Relaxed structures from a DFT study of Cu at the coincidence interface of Rh(111) with Ti(0001)

They can include metastable forms and reference structures, such as a clean host or a free molecule. Learned potentials proposed many of the starting structures, and made any amorphous part.

A slab (CuRh96Ti52, net moment 15.1 μB), relaxed in r2SCAN with the first 29 atoms held:
149
Lattice="10.749 0 0 -5.3745 9.3089 0 0 0 32.92" pbc="T T F"
Ti 9.1 0.612 13.345
Ti -0.865 3.447 13.334
Ti 2.001 4.011 13.334
Ti 4.849 4.749 13.345
Ti 0.08 6.211 13.334
Ti 5.78 7.66 13.281
Ti -1.983 8.309 13.345
Ti 1.156 1.181 13.366
Ti 4.026 1.808 13.354
Ti 6.964 2.796 13.354
Ti -2.893 5.595 13.366
Ti 2.954 6.894 13.366
Ti 0.976 9.066 13.354
Rh -0.889 2.148 15.394
Rh 1.826 2.3 15.398
Rh -2.259 4.455 15.398
Rh 0.405 4.557 15.369
Rh 3.139 4.639 15.394
Rh 5.879 4.569 15.435
Rh -3.647 6.913 15.39
Rh -1.033 6.882 15.394
Rh 1.649 6.914 15.398
Rh 4.472 6.888 15.39
Rh 3.054 9.119 15.435
Rh -4.983 9.178 15.39
Rh -2.342 9.291 15.435
Rh 7.153 2.127 15.521
Rh 4.511 2.305 15.521
Rh 0.302 9.237 15.521
Cu 5.333 3.078 4.7
Ti 2.921 0.772 6.446
Ti 10.732 0.021 6.508
Ti 8.621 2.184 6.477
Ti 0.803 2.892 6.532
Ti 6.606 4.319 6.536
Ti -1.258 5.042 6.521
Ti 1.648 5.729 6.526
Ti 4.557 6.418 6.458
Ti -3.303 7.196 6.51
Ti -0.395 7.909 6.522
Ti 2.473 8.606 6.506
Ti 5.784 1.435 6.575
Ti 3.694 3.589 6.569
Ti 9.081 0.526 8.663
Ti 1.269 1.193 8.656
Ti 4.116 1.9 8.723
Ti 7.014 2.661 8.722
Ti -0.865 3.346 8.678
Ti 2.029 4.079 8.725
Ti 4.945 4.8 8.701
Ti -2.898 5.534 8.694
Ti -0.011 6.23 8.686
Ti 2.914 6.944 8.656
Ti 5.762 7.643 8.655
Ti -2.07 8.402 8.657
Ti 0.855 9.061 8.727
Ti 10.715 0.035 11.047
Ti -3.293 7.206 11.049
Ti 2.832 0.719 11.061
Ti 5.78 1.454 11.115
Ti 8.641 2.173 11.087
Ti 0.791 2.858 11.089
Ti 3.725 3.568 11.088
Ti 6.616 4.372 11.065
Ti -1.248 5.055 11.089
Ti 1.674 5.757 11.089
Ti 4.542 6.439 11.05
Ti -0.41 7.918 11.086
Ti 2.525 8.576 11.064
Rh 8.499 1.429 17.714
Rh 0.43 1.467 17.683
Rh 3.104 1.491 17.711
Rh 5.782 1.454 17.749
Rh -0.917 3.767 17.689
Rh 1.753 3.805 17.689
Rh 4.444 3.82 17.715
Rh 7.153 3.754 17.712
Rh -2.28 6.082 17.683
Rh 0.385 6.098 17.689
Rh 3.072 6.122 17.683
Rh 5.794 6.108 17.683
Rh -3.629 8.447 17.683
Rh -0.973 8.421 17.715
Rh 1.714 8.425 17.711
Rh 4.431 8.426 17.683
Rh 1.757 0.681 19.881
Rh 4.432 0.68 19.898
Rh 7.127 0.671 19.898
Rh 9.826 0.669 19.88
Rh 0.417 3.004 19.879
Rh 3.101 3.022 19.887
Rh 5.787 3.01 19.898
Rh 8.481 2.991 19.887
Rh -0.942 5.325 19.879
Rh 1.748 5.341 19.879
Rh 4.439 5.349 19.88
Rh 7.125 5.326 19.881
Rh -2.295 7.653 19.88
Rh 0.39 7.657 19.887
Rh 3.089 7.663 19.881
Rh 5.782 7.66 19.877
Rh -0.931 2.23 22.082
Rh 1.752 2.23 22.082
Rh 4.438 2.232 22.088
Rh 7.13 2.23 22.088
Rh -2.278 4.556 22.082
Rh 0.408 4.557 22.078
Rh 3.093 4.56 22.082
Rh 5.783 4.562 22.086
Rh -3.624 6.884 22.084
Rh -0.937 6.88 22.082
Rh 1.751 6.884 22.082
Rh 4.44 6.885 22.084
Rh -4.965 9.21 22.084
Rh -2.283 9.208 22.086
Rh 0.407 9.209 22.088
Rh 3.1 9.209 22.085
Rh 0.408 1.453 24.265
Rh 3.093 1.454 24.265
Rh 5.781 1.454 24.263
Rh 8.47 1.453 24.263
Rh -0.937 3.78 24.263
Rh 1.75 3.782 24.263
Rh 4.437 3.783 24.263
Rh 7.124 3.782 24.265
Rh -2.283 6.108 24.265
Rh 0.405 6.109 24.263
Rh 3.094 6.11 24.265
Rh 5.78 6.11 24.268
Rh -3.625 8.435 24.268
Rh -0.939 8.435 24.264
Rh 1.751 8.435 24.264
Rh 4.438 8.436 24.268
Rh 1.756 0.678 26.421
Rh 4.442 0.677 26.418
Rh 7.129 0.679 26.418
Rh 9.818 0.68 26.42
Rh 0.412 3.006 26.417
Rh 3.098 3.006 26.418
Rh 5.784 3.005 26.418
Rh 8.473 3.005 26.418
Rh -0.933 5.331 26.417
Rh 1.753 5.333 26.418
Rh 4.439 5.333 26.42
Rh 7.128 5.331 26.421
Rh -2.276 7.657 26.42
Rh 0.41 7.659 26.418
Rh 3.097 7.662 26.421
Rh 5.785 7.66 26.422
